Calculated properties

[WC] cubic MgTe (F-43m, #216), -3% biaxial (111) strain at constant perpendicular cell length: strain energy per atom = 16.64 meV atom⁻¹, average in-plane stress (tensile positive) = -2.803 GPa
[PBEsol] orthorhombic In2O3 (Pbcn, #60), -1.5% equibiaxial strain in (010): strain energy per atom = 5.021 meV atom⁻¹, average in-plane stress (tensile positive) = -4.423 GPa
[LAK] trigonal Al6N5P (P31m, #157), -2.4% equibiaxial strain in (0001): strain energy per atom = 18.84 meV atom⁻¹, average in-plane stress (tensile positive) = -10.86 GPa
[PBEsol] Fr2NbOF5 (I4mm), -4.5% uniaxial strain along [100]: strain energy per atom = 1.927 meV atom⁻¹, longitudinal stress in uniaxial tension (+) or compression (−) = -0.600 GPa
[r2SCAN+D3(BJ)] tetragonal KAgSe (P4/nmm, #129), under +3.6% shear between [001] and [110]: strain energy per atom = 1.211 meV atom⁻¹, shearing stress (τ) = 0.428 GPa
[EAM (force field)] Heusler TiCu2Al, -0.8% equibiaxial strain in (001): strain energy per atom = -0.361 meV atom⁻¹, average in-plane stress (tensile positive) = 0.527 GPa
[CHGNet 0.3.0 (machine-learned potential)] Ca2NI (P63/mmc), +3% biaxial strain in the (10-10) plane: strain energy per atom = 10.09 meV atom⁻¹, average in-plane stress (tensile positive) = 2.058 GPa
[PBEsol] cubic ScRhZn4 (F-43m, #216), -1.2% [001] uniaxial strain: strain energy per atom = 1.408 meV atom⁻¹, longitudinal stress in uniaxial tension (+) or compression (−) = -2.680 GPa
[GFN1-xTB (tight binding)] 1T-PtS2, under +2.25% shear between [1-100] and [0001]: strain energy per atom = -57.68 meV atom⁻¹, shearing stress (τ) = 2.265 GPa
[PET-OMAD-S (machine-learned potential)] wolframite-type MgWO4 (P2/c), +2% biaxial strain in the (001) plane: strain energy per atom = 6.315 meV atom⁻¹, average in-plane stress (tensile positive) = 4.424 GPa
[MACE-MPA-0 (machine-learned potential)] tetragonal Ba2Lu2O5 (P4/mmm, #123), +1.5% equibiaxial strain in (001): strain energy per atom = 5.671 meV atom⁻¹, average in-plane stress (tensile positive) = 3.393 GPa
[LDA] trigonal ordered Mg0.5Zn0.5O (P3m1, #156), +2% equibiaxial strain in (0001): strain energy per atom = 3.938 meV atom⁻¹, average in-plane stress (tensile positive) = 2.277 GPa
[SCAN] rock-salt SrO (Fm-3m, #225), +2.25% strain along [001], no Poisson relaxation: strain energy per atom = 5.472 meV atom⁻¹, longitudinal stress in uniaxial tension (+) or compression (−) = 3.640 GPa
[AM05] 3R-CuInO2, +0.75% [11-20] uniaxial strain: strain energy per atom = 0.365 meV atom⁻¹, longitudinal stress in uniaxial tension (+) or compression (−) = 0.954 GPa
[PBEsol] trigonal ordered LiSe0.75S0.25 (P3m1, #156), under +3.6% shear between [0001] and [11-20]: strain energy per atom = 0.709 meV atom⁻¹, shearing stress (τ) = 0.346 GPa
[r2SCAN+D4] tetragonal AgInGa4S4Se4 (P-42m, #111), under +1.5% shear between [110] and [001]: strain energy per atom = 0.310 meV atom⁻¹, shearing stress (τ) = 0.279 GPa
[PET-OMAD-S (machine-learned potential)] Cs2CoS2F (P-3m1), +2.25% uniaxial strain along [0001]: strain energy per atom = 3.069 meV atom⁻¹, longitudinal stress in uniaxial tension (+) or compression (−) = 2.097 GPa
[r2SCAN+rVV10] tetragonal Sr3Sc2O6 (I4/mmm, #139), +2.4% equibiaxial strain in (001): strain energy per atom = 12.73 meV atom⁻¹, average in-plane stress (tensile positive) = 5.534 GPa
[MACE-MPA-0 (machine-learned potential)] tetragonal CaRuO4 (I41/a, #88), -1% equibiaxial strain in (001): strain energy per atom = 1.065 meV atom⁻¹, average in-plane stress (tensile positive) = -1.287 GPa
[TM] tetragonal ordered Mg0.5Zn0.5Te (P-4m2, #115), +1.2% [001] uniaxial strain: strain energy per atom = 0.455 meV atom⁻¹, longitudinal stress in uniaxial tension (+) or compression (−) = 0.433 GPa
[PBEsol] Ag2CdGeSeTe3 (Cm), -1% uniaxial strain along [100]: strain energy per atom = 0.364 meV atom⁻¹, longitudinal stress in uniaxial tension (+) or compression (−) = -0.394 GPa
[PBEsol] trigonal Li2TiF6 (P-31m, #162), under +2.25% shear between [0001] and [1-100]: strain energy per atom = 0.687 meV atom⁻¹, shearing stress (τ) = 0.961 GPa
[r2SCAN] FrCsAt2 (P4/mmm), +0.8% biaxial strain in the (001) plane: strain energy per atom = 0.506 meV atom⁻¹, average in-plane stress (tensile positive) = 0.186 GPa
[PET-OMat-S (machine-learned potential)] orthorhombic CdBe4S2Se3 (Imm2, #44), +3% strain along [010], no Poisson relaxation: strain energy per atom = 6.435 meV atom⁻¹, longitudinal stress in uniaxial tension (+) or compression (−) = 3.661 GPa
[r2SCAN] M'-LuTaO4 (P2/c), -1.2% biaxial strain in the (100) plane: strain energy per atom = 2.944 meV atom⁻¹, average in-plane stress (tensile positive) = -3.424 GPa
[PET-OMAD-S (machine-learned potential)] orthorhombic PtBiTe (Pmn21, #31), +2.4% [001] uniaxial strain: strain energy per atom = 3.166 meV atom⁻¹, longitudinal stress in uniaxial tension (+) or compression (−) = 1.673 GPa
[PBEsol] PbCd3S4 (Cm), +3% biaxial strain in the (100) plane: strain energy per atom = 9.626 meV atom⁻¹, average in-plane stress (tensile positive) = 1.877 GPa
[PBEsol] calcite CaCO3 (R-3c, #167), +2.25% biaxial (10-10) strain at constant perpendicular cell length: strain energy per atom = 5.706 meV atom⁻¹, average in-plane stress (tensile positive) = 3.630 GPa
[PET-OMat-S (machine-learned potential)] monoclinic Ga4Al2N4SbP (Cm, #8), -1.5% equibiaxial strain in (100): strain energy per atom = 5.328 meV atom⁻¹, average in-plane stress (tensile positive) = -4.096 GPa
[MACE-MPA-0 (machine-learned potential)] B3 BeS, -1% equibiaxial strain in (111): strain energy per atom = 2.306 meV atom⁻¹, average in-plane stress (tensile positive) = -2.655 GPa
[rMS-RPBEl] YAP (YAlO3), +2.4% [100] uniaxial strain: strain energy per atom = 4.160 meV atom⁻¹, longitudinal stress in uniaxial tension (+) or compression (−) = 5.307 GPa
[r2SCAN] orthorhombic MgHgBeS3 (Imm2, #44), -4.5% biaxial (001) strain at constant perpendicular cell length: strain energy per atom = 40.98 meV atom⁻¹, average in-plane stress (tensile positive) = -7.780 GPa